SiO2 on Si(001), Si dangling bond (backed by three Si, a model of the Pb1 centre) near the interface, 0.6 Å into the Si from interface 2, total charge 0, reaction: Si-H + H′2 → Si-H′ + HH′ by HISS + transition-state theory with a kT/h prefactor (remark: one path at one site in one model; the same calculation in HSE06 missed its lab check) -> decadic logarithm of the forward rate constant in 1/s, corrected for zero-point energy, at 125 °C -21.2, decadic logarithm of the forward rate constant in 1/s, corrected for zero-point energy, at 400 °C -7.0, log10 k_−1 (k_−1 in s⁻¹, reverse step, ZPE-corrected) at 125 °C -23.5, log10 k_−1 (k_−1 in s⁻¹, reverse step, ZPE-corrected) at 400 °C -8.4
SiO2 on Si0.75Ge0.25(001) with the in-plane lattice parameter of the Si0.75Ge0.25 fixed to that of Si, Si dangling bond (backed by two Si and one Ge, a centre of the Pb family) near the interface, 0.9 Å into the Si0.75Ge0.25 from interface 1, total charge 0, reaction: Si• + H2O → Si-OH + H by LC-ωPBE + transition-state theory with a kT/h prefactor (remark: one path at one site in one model; the released atom ends up bonded, not free; not checked against measurements) -> decadic logarithm of the forward rate constant in 1/s, corrected for zero-point energy, at 125 °C 1.4, decadic logarithm of the forward rate constant in 1/s, corrected for zero-point energy, at 400 °C 6.3
unsaturated bond on a Si atom bonded to three N atoms, close to the interface of Si3N4 on the polar faces of Al0.25Ga0.75N, 1.0 Å into the amorphous Si3N4 from interface 2, the N face, (000-1), of Al0.25Ga0.75N against Si3N4, total charge +1, reaction: Si-H + H on an anion → bare Si + H2 by r2SCAN + transition-state theory with a kT/h prefactor (remark: one path at one site in one model; not checked against measurements) -> decadic logarithm of the forward rate constant in 1/s, corrected for zero-point energy, at 125 °C -8.7, decadic logarithm of the forward rate constant in 1/s, corrected for zero-point energy, at 400 °C 0.4
C DB (C3≡C•, central C on a top-layer Si site) near the SiO2/4H-SiC interface (polar faces, model 4), 0.9 Å into the 4H-SiC from interface 1, the Si face, (0001), of 4H-SiC against SiO2, total charge 0, reaction: C-H → bare C + H in a nearby bond by RPBE + transition-state theory with a kT/h prefactor (remark: one path at one site in one model; the same calculation in HSE06 missed its lab check) -> decadic logarithm of the forward rate constant in 1/s, corrected for zero-point energy, at 125 °C -40.8, decadic logarithm of the forward rate constant in 1/s, corrected for zero-point energy, at 400 °C -18.6